When Hf1 N1 Ti1(100) [#65] (film thickness 3.5 Å) is calculated with PET-OMat-S (machine-learned potential), the surface energy per unit area is 2.07 J/m².
When C54 titanium disilicide(010) (film thickness 8.2 Å) is calculated with DFT (PBEsol), the surface energy per unit area is 2.16 J/m².
When Al1 In4 Sb5(100) [#44] (film thickness 9.1 Å) is calculated with DFT (PBE) (remark: doubtful: it includes the strain energy of another functional's geometry), the surface energy per unit area is 0.40 J/m².
We ran PET-OMAD-S+D3(BJ) (machine-learned potential) on Al1 In1 N4 Sc2(112̄0) [#156] (film thickness 6.9 Å) and found that its surface energy per unit area is 1.89 J/m².